Simulation summary

At the rev-vdW-DF2 level, the reaction HCOOH* → HCO* + OH* on Ru(0001) precovered with 1.3 chd per nm² (1.59 nm² cell, chd: 1,3-cyclohexadiene) (remark: this method missed its lab check on clean surfaces' barriers; the search may have missed a lower arrangement of the layer; the clean surface's cell may differ in width) shows an energy of the transition state less that on the clean surface, both relative to the gas of -0.04 eV.
According to RPBE//rev-vdW-DF2, the reaction SiH3Cl* → SiH2Cl* + H* on Si-terminated CoSi2(111) precovered with 5.4 Co per nm² (1.12 nm² cell) (remark: it binds differently on the clean surface; DFT didn't follow the whole path; the clean surface's value is doubtful) has an energy of the transition state less that on the clean surface, both relative to the gas of -1.96 eV.
According to r2SCAN+rVV10//rev-vdW-DF2, the reaction MoH2Cp2* → MoH2(Cp)* + (Cp)* on Mo(110) precovered with 1.7 (Cp) per nm² (1.75 nm² cell) (remark: the same calculation in rev-vdW-DF2 missed its lab check on clean surfaces' barriers; the clean surface was searched harder than the layer) has an energy of the transition state less that on the clean surface, both relative to the gas of 0.44 eV.
According to r2SCAN+rVV10//rev-vdW-DF2, the reaction Rh(EtCp)(chd)* → Rh(cyclo[C(CHCH3)CHCHCHCH])(chd)* + H* on Rh(211) precovered with 11.2 H per nm² (1.78 nm² cell, chd: 1,3-cyclohexadiene) (remark: the same calculation in rev-vdW-DF2 missed its lab check on clean surfaces' barriers; the slab's lower magnetic state isn't used; it binds differently on the clean surface) has an energy of the transition state less that on the clean surface, both relative to the gas of 0.44 eV.
According to RPBE//rev-vdW-DF2, the reaction SiH3N(CH3)2* → N(CH3)2* + SiH3* on Co/Si-terminated CoSi(100) precovered with 2.6 acac per nm² (1.56 nm² cell, acac: acetylacetonate) (remark: only an estimate, as no saddle converged; it binds differently on the clean surface; the clean surface's cell may differ in width) has an energy of the transition state less that on the clean surface, both relative to the gas of 1.61 eV.
At the optB88-vdW//rev-vdW-DF2 level, WOF4(ads) → WF4(ads) + O(ads) on WSi2(112) (tetragonal, Si termination, W precoverage 18.5 nm⁻²) (slab cell with a surface area of 1.24 nm²) (remark: the same calculation in rev-vdW-DF2 missed its lab check on clean surfaces' barriers; the barrier may be too high, as the path starts above the reactants' lowest state; the surface itself rearranges; the layer is metastable; it binds differently on the clean surface; the clean surface's value is doubtful; further bonds break past the saddle) shows an energy of the transition state less that on the clean surface, both relative to the gas of -5.28 eV.